Computed values

DFT-r2SCAN run on amorphous In-Ga-Zn-O (In:Ga:Zn = 4:1:1), In atom (bonded to 6 O; 2.80 Å from the defect) at interstitial H (charge -1; as a hydroxyl; nearest metals Zn at 2.5 Å, In at 2.5 Å, In at 2.7 Å, In at 2.8 Å and In at 3.0 Å) (remark: such values missed their lab check, which had only other elements; a learned potential made the glass; metals trap two of the electrons, and in HSE06 such forms are almost never as stable as charge +1; includes a lasting rearrangement of the glass) finished: quadrupole coupling C_Q of ¹¹⁵In = -166 MHz, field-gradient asymmetry η = 0.43
LAK on r²SCAN geometries run on amorphous In-Ga oxide (In:Ga = 2:1), O atom (bonded to 4 In; 3.53 Å from the defect) at interstitial H (charge +1; as a hydroxyl; nearest metals In at 2.5 Å, In at 2.7 Å, In at 2.7 Å, In at 2.8 Å and In at 2.9 Å) (remark: such values missed their lab check; a learned potential made the glass) finished: quadrupole coupling C_Q of ¹⁷O = 1.99 MHz
r²SCAN+rVV10 run on Al-doped ferroelectric orthorhombic ZrO2 (Pca2_1) with 12.5% of the cations substituted, the dopants clustered on neighboring sites and charge-compensating vacancies on 3.12% of the O sites, stress-free, Zr28Al4O62 cell finished: mean Born effective charge of Al = 3.28 e, mean Born effective charge of Zr = 5.28 e, mean Born effective charge of O = -2.59 e
DD-PBE0 on HSE06 geometries run on ZnO, substitutional Ir impurity at the Zn site, charge 0, spin 3/2, about C3v symmetry, nucleus: O with 4 Zn at 1.97 to 1.98 Å, 3.31 Å from the atom with the most spin finished: isotropic ¹⁷O hyperfine coupling a = -1.86 MHz, axial ¹⁷O hyperfine coupling b (A∥ = a + 2b) = -0.45 MHz, quadrupole coupling eQVzz/h of ¹⁷O = 0.18 MHz, net spin on the atom (in its Voronoi cell) = 0.010 electrons